{"compound": "intermetallic ScNb₆Sn₅", "space_group": "R-3m", "method": "r²SCAN", "mean Bader basin volume (Sc) [Å³]": 13.2, "mean Bader basin volume (Nb) [Å³]": 17.4, "mean Bader basin volume (Sn) [Å³]": 25.9}
{"compound": "Ca3LaIr", "space_group": "C2/m", "method": "r²SCAN", "electrons per atom (filled shells, La 5d)": 2.5, "band centre from the Fermi level (filled shells, La 5d) [eV]": -1.79, "electrons per atom (filled shells, La 4f)": 0.2, "band centre from the Fermi level (filled shells, La 4f) [eV]": -2.43, "electrons per atom (filled shells, Ir 5d)": 8.4, "band centre from the Fermi level (filled shells, Ir 5d) [eV]": -2.65}
{"compound": "Gd₂TeO₆", "space_group": "P2₁2₁2₁", "method": "r²SCAN", "mean Bader basin volume (Gd) [Å³]": 14.7, "mean Bader basin volume (Te) [Å³]": 8.5, "mean Bader basin volume (O) [Å³]": 14.2}
{"compound": "TiTaCrRu", "space_group": "P4mm", "system": "99Ru Mössbauer spectrum", "method": "r²SCAN", "isomer shift against Ru metal (Ru) [mm/s]": 0.04, "quadrupole coupling (Ru) [mm/s]": -0.21, "field gradient Vzz (Ru) [×10²¹ V/m²]": -2.76, "field gradient's asymmetry (Ru)": 0.00}
{"compound": "calcium nickel arsenide CaNiAs₂", "space_group": "I4/mmm", "method": "r²SCAN", "unscreened plasma energy of free electrons [eV]": 4.85, "least unscreened plasma energy over polarisations [eV]": 1.51, "lowest plasmon [eV]": 15.93, "plasmonic quality −ε1/ε2 at 633 nm": 0.94, "sunlight absorbed by an opaque piece [%]": 37, "daylight through a 10 nm film [%]": 48}
{"compound": "intermetallic Mg₃Ga₁₁", "space_group": "Immm", "method": "r²SCAN", "colour CIELAB (L*)": 92, "colour CIELAB (a*)": 0.00, "colour CIELAB (b*)": 0.00, "colour CIELAB (C*)": 0.00}
{"compound": "Ti₄GeN₂", "space_group": "Cmcm", "method": "r²SCAN", "states at the Fermi level [per eV per atom]": 0.46}
{"compound": "iron aluminum germanide Fe₄AlGe", "space_group": "C2/m", "method": "r²SCAN", "plasma frequency [eV]": 5.51, "rms Fermi velocity [×10⁵ m/s]": 5.84, "resistivity times mean free path [×10⁻¹⁶ Ω m²]": 10.7, "lowest plasma frequency [eV]": 4.90, "highest plasma frequency [eV]": 6.11, "resistivity times mean free path along best axis [×10⁻¹⁶ Ω m²]": 9.00}
{"compound": "Lu3Mg2CrS8", "space_group": "R-3m", "method": "r²SCAN", "net magnetic moment [μB per atom]": 0.00}
{"compound": "calcium molybdenum oxide Ca₂MoO₄", "space_group": "Pbca", "method": "r2SCAN+U", "electrons per atom (filled shells, Mo 4d)": 3.8, "band centre from the valence band top (filled shells, Mo 4d) [eV]": -3.91, "electrons per atom (filled shells, O 2p)": 5.2, "band centre from the valence band top (filled shells, O 2p) [eV]": -3.47}
{"compound": "titanium hydride Ti₅H₆", "space_group": "Immm", "method": "r²SCAN", "permittivity at 633 nm (ε1)": 1.9, "permittivity at 633 nm (ε2)": 18}
{"compound": "hafnium telluride HfTe", "space_group": "P-6m2", "method": "r²SCAN", "mean Bader charge (Hf) [e]": 1.28, "mean Bader charge (Te) [e]": -1.28}